Computed values

Within HSE, a neutral nickel-on-aluminum antisite defect in Ni₃Cu₂Al [P3̄] (36-atom cell, from the pure elements) (remark: doubtful: it includes the strain energy of another functional's geometry) is found to have an energy of formation of 0.4 eV.
Within GGA-PBEsol, a neutral Mg vacancy (12-fold site) in Mg2Rh [Cmcm] (36-atom cell, Mg-rich) is found to have an energy of formation of 0.8 eV.
A neutral missing zinc atom (site 5 of 6) in MgZn₆O₇ [R3m] (42-atom cell, from the pure elements) was studied in MACE-MPA-0+D3(BJ) (machine-learned potential), where its energy of formation equals 5.0 eV.
A neutral silicon-on-tin antisite defect in Zr₅Sn₃Si [P6₃/mcm] (36-atom cell, from the pure elements) was studied in r²SCAN+SOC (remark: doubtful: it includes the strain energy of another functional's geometry), where its energy of formation equals 0.0 eV.
A neutral O interstitial in Y2Fe3Al [R-3m] (24-atom cell, from the pure elements) was studied in HSE (remark: doubtful: it includes the strain energy of another functional's geometry), where its energy of formation equals -3.4 eV.
A neutral Cl vacancy (site 1 of 3) in BaGdCl5 [C2/c] (28-atom cell, from the pure elements) was studied in r²SCAN, where its energy of formation equals 4.1 eV.
Within r²SCAN, a neutral rubidium-on-cesium antisite defect in ordered Cs₀.₅Rb₀.₅LaO₂ [P6̄m2] (32-atom cell, from the pure elements) is found to have an energy of formation of 0.0 eV.
Within GGA-PBEsol, a neutral missing bismuth atom in Ba₅Bi₂P [P1̄] (32-atom cell, from the pure elements) is found to have an energy of formation of 3.0 eV.
A neutral N interstitial in MgTa2Pd9 [P4/mmm] (24-atom cell, from the pure elements) was studied in r²SCAN+D3(BJ), where its energy of formation equals 1.0 eV.
Within DFT-LDA, a neutral aluminum-on-arsenic antisite defect (next to 3 Al and 1 In) in ordered In₀.₂₅Al₀.₇₅As₀.₇₅Sb₀.₂₅ [Amm2] (32-atom cell, from the pure elements) (remark: doubtful: it includes the strain energy of another functional's geometry) is found to have an energy of formation of 2.9 eV.
A neutral gallium-on-nickel antisite defect (site 2 of 2) in Ni₂GaS₃ [Cc] (36-atom cell, from the pure elements) was studied in rMS-RPBEl (remark: doubtful: it includes the strain energy of another functional's geometry), where its energy of formation equals -0.5 eV.
Within MACE-MPA-0 (machine-learned potential), a neutral missing nitrogen atom in dititanium nitride [P3̄m1] (27-atom cell, N-rich) is found to have an energy of formation of 4.1 eV.